Calculated properties

CaMg₂Bi₂, thin film exposing the (112̄0) face, about 10 Å thick, with As for the outermost Bi by revTPSS → ionization potential 3.88 eV
rocksalt RbF(001), 8.6 Å film by HSE06@PBE → ionization potential 7.48 eV